Within hybrid DFT (HSE06), In3GaAl6As6Sb4 (space group C2) (-1% uniaxial strain along [100]) is found to have a distance from Al to its farthest first-shell neighbor of 2.647 Å and an avg. transverse strain ε_T of 0.359 %.
In2Ga2AlSb5 (space group C2221) was studied in DFT (r2SCAN), where its distance from Al to its farthest first-shell neighbor equals 2.679 Å.
Within DFT (r2SCAN), the Ti-W-Al compound Ti6W5Al (space group Immm) (-3% [100] uniaxial strain) is found to have a distance from Al to its farthest first-shell neighbor of 3.206 Å and an avg. transverse strain ε_T of 1.124 %.
Within HSE06+D3, AlInS2Se (space group Cmc21) is found to have a distance from Al to its farthest first-shell neighbor of 2.400 Å.
Within DFT-PBEsol, the Mn-Fe-Al compound MnFe14Al (space group Cmmm) (+1% [001] uniaxial strain) is found to have a distance from Al to its farthest first-shell neighbor of 2.786 Å and an avg. transverse strain ε_T of -0.261 %.
GaInAl2N4 (space group C2/m) (-1.5% uniaxial strain along [001]) was studied in hybrid DFT (HSE06), where its distance from Al to its farthest first-shell neighbor equals 2.118 Å and its avg. transverse strain ε_T equals 0.345 %.
CaIrO3-type alumina (P = 3 GPa) was studied in hybrid DFT (HSE06), where its distance from Al to its farthest first-shell neighbor equals 2.029 Å and its ΔV/V_0 equals -1.375 %.
Within DFT-PBEsol, In2AlGaS4 (space group C2) (at 2 GPa) is found to have a distance from Al to its farthest first-shell neighbor of 2.275 Å and a ΔV/V_0 of -7.725 %.
Within DFT (r2SCAN), the Mo-Ru-Ag-Al compound Mo3Ru3AgAl (space group Pmm2) is found to have a distance from Al to its farthest first-shell neighbor of 2.841 Å.